Calculated properties

[PBEsol ΔSCF on r2SCAN+rVV10 geometries] bare a-HfO2 surface, Cl atom (in Cl3Hf; bonded to Hf, and to Hf of the surface) of reacted HfCl4 (split into Cl3Hf (on Hf and O) and Cl (on Hf)), areal coverage of 0.84 per square nanometer (remark: not checked against measurements; one small patch, and a learned potential made the glass; other products may be lower): Cl 2p3/2 XPS chemical shift referenced to the Cl atom bonded to Hf in the free HfCl4 molecule = -1.12 eV
[DFT-r2SCAN] GaSb (F-43m) with Se on 3.12% of the Sb sites (5.5×10²⁰ cm⁻³), periodic array of neutral dopants, at the undoped r2SCAN+rVV10 lattice, no spin-orbit coupling (remark: not checked against measurements): Ω_cell × rms electron–dopant matrix element M_kk′ for k and k′ 0.89 Å⁻¹ apart at 0.14 eV from the band edge = 170 eV Å³
[r2SCAN with a full core hole] amorphous In-Ga-Zn oxide (In:Ga:Zn = 1:2:1), O atom (neighbours Ga at 1.85 Å (which has 4 O), Ga at 1.87 Å (5 O), Zn at 2.00 Å (4 O), Ga at 2.14 Å (5 O)), defect-free, quenched sample 7, 1 eV broadening, energy scale calibrated to ZnO's measured peak (remark: such values missed their lab check; a learned potential made the glass): photon energy at which the O K-edge absorption cross section first reaches 0.25 Mb = 533.38 eV, center of gravity of the O K-edge absorption from 528 to 548 eV = 539.16 eV, 1st peak energy in O K-XANES (of 3 peaks) = 535.5 eV, energy of the 2nd of 3 peaks in the O K-edge XANES = 539.5 eV, O K-edge absorption peak energy (3rd of 3 peaks) = 544.3 eV
[RPBE ΔSCF on r2SCAN+rVV10 geometries] Mo(110), with half a layer of O in threefold hollows (2×1), C atom (in C12H30HfN3; bonded to 2 H, N and C; one of 6 alike) of reacted Hf(NEt2)4 (split into C12H30HfN3 (on O) and C4H10N (on Mo)), coverage 0.55 per nm² (remark: not checked against measurements; other products may be lower): core-level C 1s binding-energy shift (relative to C bonded to 2 H, N and C in gaseous Hf(NEt2)4, a mean over 8 such atoms, after adding the adsorbate-free surface's work function) = -0.17 eV